Computed values

With r²SCAN, we obtain for Mg2HfNb3N6 (C2/m) an E_form of -1.39 eV/atom.

With r2SCAN+U, we obtain for MnSO4·H2O (C2/c) a largest spin magnetic moment in an atom-centered sphere of 4.25 μB and an altermagnetic stabilisation energy, min E_other − min EAM of -1.7 meV per magnetic atom.